## Co2FeIr (P4/mmm)
r2SCAN meta-GGA results
absorption cross section per unit volume of a small sphere in water from 400 to 700 nm: 12 μm²/μm³
absorption cross section per unit volume of a small sphere in water from 700 to 1350 nm: 3.7 μm²/μm³

## Pt2SrZn3 (P6/mmm)
r2SCAN meta-GGA results
remark: metallic, and in good metals electrons carry most of the heat
B/G: 2.96
longitudinal sound velocity v_L: 3.89 km s⁻¹
S-wave velocity V_S: 1.88 km s⁻¹
average acoustic velocity: 2.11 km s⁻¹
Θ_D: 238 K
κ_L,min: 0.61 W/m-K

## AuBaSbSe3 (P2_1/m)
r²SCAN+SOC results
SOC-induced valence-band spin splitting: 0.00 meV
valence-band spin-splitting constant: 0.00 eV Å
conduction-band spin splitting: 0.00 meV
conduction band spin splitting parameter α_c: 0.00 eV Å

## Cr5FrSe8 (C2/m)
r2SCAN meta-GGA results
total magnetic moment per atom: 1.07 μ_B/atom

## GePd3 (Pnma)
r2SCAN meta-GGA results
R(450 nm): 52 %
R(550 nm): 58 %
R(633 nm): 59 %
R(650 nm): 59 %

## type-II clathrate germanium (Fd-3m)
r2SCAN meta-GGA results
pressure coefficient of the band gap dE_g/dP: 58.2 meV/GPa
calculated V(dE_g/dV): -3.61 eV
calculated volume deformation potential of the minimum direct band gap: -3.61 eV
bulk modulus: 62.1 GPa
expt.: Ge (4-coordinated, Fd-3m): bulk modulus = 75 GPa; Ge (diamond, Fd-3m): pressure slope of the gap = 50 meV/GPa (290 K)

## AgCaSrZn (Amm2)
r2SCAN meta-GGA results
absorption cross section per unit volume of a small sphere in water from 400 to 700 nm: 41 μm²/μm³
absorption cross section per unit volume of a small sphere in water from 700 to 1350 nm: 5.2 μm²/μm³

## Co3F11Li4O (P1)
r²SCAN+U results
mean Bader atomic volume of lithium: 3.1 Å3
mean Bader atomic volume of cobalt: 7.5 Å3
mean Bader atomic volume of oxygen: 12.2 Å3
mean Bader atomic volume of fluorine: 13.3 Å3

## CrMnFe14 (Cmmm)
r2SCAN meta-GGA results
volume: 11.9 A^3/atom

## Co2ZnZr (P4/mmm)
r2SCAN meta-GGA results
ħω_p (intraband, unscreened): 1.44 eV
lowest bare plasma energy over all polarisations: 1.37 eV
lowest plasmon energy ħω_pl: 15.35 eV
solar absorptance of an opaque sample: 43 %
visible transmittance T_vis at a film thickness of 10 nm: 17 %
width of the hyperbolic region: 0.00 eV

## CaIn5Sc4 (P4/mmm)
r2SCAN meta-GGA results
real part of the relative permittivity at 633 nm: -2.2
ε″(633 nm): 21

## DyHI2 (R3m)
r²SCAN+rVV10 results
remark: 4f levels left out
energy above the hull (EAH): 0.0 meV/atom
mass per unit volume: 6.59 g/cm3
ΔH_f (incl. SOC): -1.385 eV/atom